Simulation summary

r²SCAN run on MgScAu4Zn2 (R-3m), neutral Au-on-Mg antisite, 32-atom cell, from the pure elements finished: formation energy E_f = 1.51 eV
r2SCAN+SOC run on rhombohedral HgSe₂Te₃Zn₄ (R3m), (112̄0) slab, 4.2 Å thick layer (remark: doubtful: it includes the strain energy of another functional's geometry) finished: E_surf = 0.20 J m⁻²
r²SCAN run on Mg7In2 (P-31m), (11-20) surface, 8.3 Å film (remark: doubtful: the cells may differ in a second way, such as a distortion that only some of them made, so their differences needn't come from the stated change) finished: workfunction = 3.62 eV
HSE06+D3(BJ) run on FeRhSe2 (P-4m2), sheet, 2 layers finished: workfunction = 4.18 eV
MVS run on orthorhombic Cu₂SSeSr₂Te₄Y₂ (Amm2) finished: electron effective mass m* = 0.47 m_e
r²SCAN run on trigonal CaAg₂Se₂ (calcium silver selenide) (P3̄m1), bismuth-for-calcium substitution, 1/6 substitution finished: lattice parameter a = 4.339 Å, lattice parameter c = 7.198 Å, avg. dopant–NN distance (6 neighbors) = 3.000 Å, relative change in volume per atom = 1.238 %
SCAN+rVV10 run on trigonal HgS₂SeZn₂ (P3m1), (112̄0) slab, 6.0 Å thick layer finished: E_vac − E_CBM = 4.16 eV
PBEsol+DMFT run on tetragonal Ta₄CoSi (tantalum cobalt silicide) (I422), (100) slab, 12.2 Å thick layer finished: max. long-lived d moment (PM state) = 0.140 μ_B, max. instantaneous d moment = 1.462 μ_B, quasi-particle mass in units of the bare band mass = 1.060